DFT results

When dissociative attachment of an electron to an isolated Ni(OH) molecule yielding OH⁻ and atomic Ni is calculated with CCSD(T)//ωB97X-D3(BJ) (remark: not checked against measurements; spin-contaminated), the 0 K thermochemical limit for the reaction is 1.67 eV.
When P substituting for Cu at the coincidence interface of Al-terminated θ-CuAl2(001) with TiN(001) (one solute atom per 0.72 nm², matched at 1:4 surface cells, rotated by 0°, TiN strained by 0.3% and 0.3%) is calculated with r2SCAN (remark: not checked against measurements; an idealized interface, with no sites tried inside the TiN; the solute relaxes over 1 Å off that site), the impurity segregation energy at the most favourable site with respect to a substitutional lattice site in bulk CuAl₂ (negative = exothermic) is -0.15 eV.
We ran a mean-field microkinetic model on rev-vdW-DF2 (worse than guessing on published processes) on RuSi thermal ALD (RuH₂(PF₃)₄/purge/Si₃H₈/purge) on RuSi(110) (CsCl-type, Ru/Si-terminated) (doses: 10 Pa for 2 s then 100 Pa for 10 s, with 5 s purges) (remark: this model missed its lab check; growth from the precursor alone may be false; unlimited, CVD-like growth from an endless supply of gas, off the film's composition) and found that its net GPC (Ru, 200 °C) is 1.4 atoms/nm² and its net GPC (Si, 200 °C) is 2.1 atoms/nm².
When gaseous GeH2Me (name: dihydrido(methyl)germanium) is calculated with binary-encounter-Bethe (BEB) theory on Hartree-Fock orbitals with an ωB97M-V threshold (remark: not checked against measurements), the electron-impact TICS at 70 eV is 7.49 Å², the electron-impact TICS at 100 eV is 6.99 Å², the electron-impact TICS at 200 eV is 5.22 Å², the electron-impact TICS at 500 eV is 2.92 Å² and the electron-impact TICS at 1000 eV is 1.74 Å².
We ran unimolecular rate theory on r²SCAN-D4//PBE0-D3(BJ) on gaseous CH3C(CH3)2CH3 (at 10 Pa with 100 Pa N₂ as the bath gas) (remark: the same calculation in ωB97M-V missed its lab check on main-group rates) and found that its lg(k_upper / s⁻¹) at 100 °C, one-step unimolecular decomposition, sum over channels is -24.2, its lg(k_upper / s⁻¹) at 200 °C, one-step unimolecular decomposition, sum over channels is -14.8, its lg(k_upper / s⁻¹) at 300 °C, one-step unimolecular decomposition, sum over channels is -8.6, its lg(k_upper / s⁻¹) at 400 °C, one-step unimolecular decomposition, sum over channels is -4.3 and its temperature for an upper-limit total one-step unimolecular decomposition rate of 0.01 s⁻¹ is 470 °C.
When an O atom (neighbours Ga at 1.85 Å (which has 4 O), Ga at 1.89 Å (4 O), Zn at 2.03 Å (4 O); 2.53 Å from the defect) at an O vacancy (charge +2; the missing O was bonded to 1 In, 1 Ga and 1 Zn; nearest metals Zn at 2.4 Å, In at 2.5 Å, Ga at 2.7 Å, Zn at 3.0 Å and In at 3.2 Å) in InGaZnO₄ in a low-density amorphous state at 5.53 g/cm³ is calculated with LAK ΔSCF on r²SCAN geometries (remark: not checked against measurements; a learned potential made the glass; without the cell's charged background, about 0.2 eV higher per unit of positive charge), the O 1s chemical shift in binding energy, referenced to the average of all O sites in the defect-free film is 1.35 eV.
We ran PBEsol on L12 ZrIr₃ (space group Pm-3m) (remark: not checked against measurements) and found that its combined area of the spin-up and spin-down Fermi surfaces is 39.1 Å⁻², its average Fermi velocity is 6.26 ×10⁵ m/s and its density of states at the Fermi level is 0.747 states/(eV atom).
When the reaction Hf(MeCp)2Me(OMe) → Hf(MeCp)2(OMe)* + Me* (Hf(MeCp)2Me(OMe) = methoxo(methyl)bis(methylcyclopentadienyl)hafnium) on clean (110) surface of tungsten (supercell area of 1.13 nm²) is calculated with rev-vdW-DF2//r²SCAN+rVV10 (remark: r2SCAN+rVV10 missed its lab check on barriers; a lower path may exist; crowded by its periodic images; the adsorbed molecule has a nearly broken bond; the saddle may be that of another motion), the activation energy from the adsorbed state is 0.02 eV.
We ran transition-state theory on HSE06-D3(BJ)//r²SCAN+rVV10 on the reaction Cl* + H* → HCl(g) (recombinative desorption) at neighbouring atoms of two dimers in one row (Ge-Cl and Ge-H) on otherwise clean Ge(001)-2×1 with an in-plane strain of −3.0% (surface supercell of 2.41 nm²) (remark: r2SCAN+rVV10 missed its lab check on barriers; a state with two lone dangling bonds may have a lower, spin-polarized form; the products lie above the transition state) and found that its lg(k/s⁻¹) at 300 °C is 2.0, its lg(k/s⁻¹) at 400 °C is 3.6 and its lg(k/s⁻¹) at 500 °C is 4.8.
We ran ωB97X-D3(BJ) on gaseous MoCl4(OtBu) (name: (tert-butoxo)tetrachloromolybdenum) and found that its Hirshfeld charge on Mo is 0.71 e, its Hirshfeld q_min(Cl) is -0.23 e, its most positive chlorine Hirshfeld atomic charge is -0.19 e, its total Hirshfeld charge of the OC(CH₃)₃ fragment is 0.12 e, its Hirshfeld Nα − Nβ for the Mo atom is 0.80 and its lowest Hirshfeld atomic spin density among the Cl atoms is 0.05.
We ran r²SCAN+rVV10 on a perovskite superlattice with SrTiO₃ and CaHfO₃ layered parallel to the (001) plane (1 and 1 cation planes in turn, stress-free, space group Pc, pseudocubic axes a ≤ b) (remark: not checked against measurements; omits the quantum motion that keeps real SrTiO3 non-polar) and found that its mean polar displacement Δ_Ti along a is 0.110 Å, its mean polar displacement Δ_Ti along b is 0.110 Å and its average Ti polar off-centering along c is 0.074 Å.
When gaseous ZrEtCl (name: chloro(ethyl)zirconium) is calculated with PBE0-D3(BJ)//ωB97X-D3(BJ) (remark: not checked against measurements; a ground state's spin is unsure), the ionization energy without geometry relaxation is 6.50 eV, the IP_ad is 6.35 eV, the vertical electron affinity (VEA) is 0.61 eV and the adiabatic electron affinity (EA_a) is 0.68 eV.